Simulation summary

PtCdPb (P4/nmm, tetragonal) by SevenNet-l3i5 (machine-learned potential) -> elastic stiffness c44 15.24 GPa
Co₃Ni₂Si₁₀ (P1̄, triclinic), Au substitutional on Ni, on 1 of 4 sublattice sites by MACE-MPA-0 (machine-learned potential) -> energy of substitution 2.46 eV
BiSb5Te9 (P1), neutral Te vacancy (site 6 of 9), 30-atom cell, from the pure elements by optB86b-vdW (remark: doubtful: it includes the strain energy of another functional's geometry) -> E_f 1.78 eV
In₄Al₄P₄Sb₃As (R3m, rhombohedral), Cd substitutional on In (next to 3 P and 1 Sb), on 1 of 8 sublattice sites by PBEsol+D3 (remark: doubtful: it includes the strain energy of another functional's geometry) -> energy of substitution 0.71 eV
Mg4SSe2Te (Cm), neutral S-on-Te antisite, 32-atom cell by HSE06@PBE -> calculated largest energy gap near the Fermi level 2.997 eV, calculated E_LUMO − E_HOMO 2.997 eV
Mo₂S₂SeTe (P3m1, trigonal), Bi substitutional on Se, on 1 of 4 sublattice sites by DFT (LDA) (remark: doubtful: it includes the strain energy of another functional's geometry) -> energy of substitution 2.02 eV
LiInO₂ (I4₁/amd, tetragonal), (110) surface plane, 4.6 Å slab by rVV10 -> ionization potential 5.16 eV
LiAlS2 (P3m1), (11-20) surface, 9.4 Å film by PET-MAD-S 1.6 (machine-learned potential) -> E_surf 0.34 J/m2
Na₃LiI₄ (R3̄m, rhombohedral), (101̄0) surface plane, 5.2 Å slab by DFT-PBE -> calculated direct band gap 3.053 eV
In₂Ga₄Se₃S₃ (Cm, monoclinic) by PET-OMAD-S+D3(BJ) (machine-learned potential) -> average volume per atom 23.0 Å³ per atom
InScO₃ (P6₃/mmc, hexagonal), neutral O self-interstitial, 30-site supercell by DFT-PBE -> maximum host-atom displacement 0.662 Å
CdAlGaS₄ (C2, monoclinic) by DFT-PBE (remark: doubtful) -> hole effective mass mh* harmonically averaged over directions 0.683 m₀